At the r2SCAN meta-GGA level, rhombohedral Ta₂V₃W (R-3m) shows a phonon resistivity ρph perpendicular to c at T = 300 K of 14.53 micro-ohm cm, a c-axis ρe-ph at 300 K of 11.18 micro-ohm cm, a λep of 0.125 and a conduction-electron mean free path at 300 K of 20.52 nm. According to DFT (PBEsol), ZrAl2 (P6/mmm) (remark: doubtful) has a mean Fermi velocity ⟨vF⟩ of 6.234 10⁵ m/s. According to WC, Ca5Se4Te (I4/m) (-3% biaxial strain in the (001) plane) has a volume of 25.3 Å^3/atom. At the HSE06 hybrid DFT level, tetragonal Zn₅Ga₂S₈ (I-4m2) shows a calculated band gap of 3.06 eV. According to HSE06 hybrid DFT, monoclinic Rh₈CoNi (P2/m) (remark: doubtful: the cells may be in different spin or electronic states, so their differences needn't come from the stated change) has a net magnetization of 0.49 Bohr magnetons per atom. At the r2SCAN meta-GGA level, orthorhombic ScTi₂N (Cmmm) shows a λep of 0.400 and a conduction-electron mean free path at 300 K of 3.946 nm. At the r2SCAN meta-GGA level, tetragonal Co₄Ni (I4/m) shows a ΔHf of -0.01 eV/atom. At the r2SCAN meta-GGA level, tetragonal Zr₂TiNi (P4mm) shows a ΔHf of -0.16 eV/atom. At the DFT (PBEsol) level, CuInBi (P63mc) (remark: without LO-TO splitting) shows a maximum zone-center phonon frequency (no LO-TO splitting) of 155 cm⁻¹. According to r2SCAN meta-GGA, kesterite-type Cu₂ZnSnSe₄ (+4.5% shear deformation between [110] and [001]) (remark: doubtful: the gap is so narrow that the bands may be crossed or inverted) has a calculated min. direct gap of 0.071 eV. Experimentally, unstrained Cu2ZnSnSe4 (I-4) has a band gap of 1.0 eV (direct). At the DFT (PBEsol) level, Au2InAlS2Se2 (C2) shows an electron band mass of 0.26 m₀. At the r2SCAN meta-GGA level, IrAgCu3 (Cm) (+1.2% biaxial strain in the (001) plane) (remark: without LO-TO splitting) shows a maximum zone-center phonon frequency (no LO-TO splitting) of 244 cm⁻¹.